DFT results

Formula  Symmetry  Case  Theory  Surface energy σ [J/m²]
KFe2GeN(1 1 1) slab  Cmcm  -  DFT (r2SCAN)  0.83
fluorite-type SrCl2  Fm-3m  (331) surface  DFT (r2SCAN)  0.29
HfVTc(1 1 0) slab  Imma  -  DFT (r2SCAN)  3.02
Cu8Ga(3 0 1) slab  I4/mmm  -  DFT (r2SCAN)  1.44
Ru5ZnSi4(1 0 5) slab  P4/mmm  -  DFT (r2SCAN)  2.02
Fe2AlB2 MAB phase(1 1 1) slab  -  -  DFT (r2SCAN)  2.32
CoPt3  Pm-3m  (111) surface  DFT (r2SCAN)  1.73
franklinite (ZnFe2O4)  -  (1 1 0) face  r²SCAN+U  1.55
Ti6PtIn(1 1 0) slab  Pm-3  -  DFT (r2SCAN)  1.96
CsNa3P4O12·4H2O  Imm2  (010) surface  r²SCAN+rVV10  0.31
GdPdZn(10-10) slab  P-62m  -  DFT (r2SCAN)  1.25
ZrTiC(0 2 1) slab  Pmmn  -  DFT (r2SCAN)  1.98
InF3(02-21) slab  R-3c  -  DFT (r2SCAN)  0.78
Mg3In(20-21) slab  P63/mmc  -  DFT (LDA)  0.71
TaAu2  P6/mmm  (11-20) surface  DFT (r2SCAN)  1.87
La5Cu6(0 1 0) slab  Cmmm  -  DFT (r2SCAN)  0.64
Rb2LiAlF6(1 1 0) slab  Fm-3m  -  DFT (r2SCAN)  0.46
Sm2WN4(1 1 1) slab  Fddd  -  DFT (r2SCAN)  1.05
Sc4Ru7Ge6(2 1 1) slab  Im-3m  -  DFT (r2SCAN)  1.79
AgAlTeSe(2 0 -1) slab  Cc  -  DFT (r2SCAN)  0.36
Th2OsSn  P21/m  (001) surface  r²SCAN+rVV10  1.12
MgGa2S4  I-4  (211) surface  r²SCAN+rVV10  0.72
Zr3Se4(0 1 0) slab  Cmmm  -  DFT (r2SCAN)  0.42
LaPtCuGe2(1 1 2) slab  P4/nmm  -  DFT (r2SCAN)  1.12